Calculated properties

When Gd3BiO4Br4 (space group Amm2) is calculated with DFT-r2SCAN, the heat of formation is -2.70 eV per atom.
We ran DFT-r2SCAN on tetragonal MnGa2 (space group P4/mmm) and found that its bulk modulus is 84 GPa.
When an O interstitial in rhombohedral Sr6ZnHf(BO3)6 (space group R-3) is calculated with DFT-r2SCAN, the binding energy of a single interstitial O atom is -1.00 eV, the relaxation volume of one O interstitial is 17.6 Å³ and the ΔM_tot of the cell on adding one O atom is 0.00 μB.
When langasite-type La3Zn3Ge2SbO14 is calculated with DD-RSH-CAM with spin-orbit coupling, the computed difference between the lowest direct and fundamental band gaps (E_dir − Eg) in DD-RSH-CAM is 0.05 eV.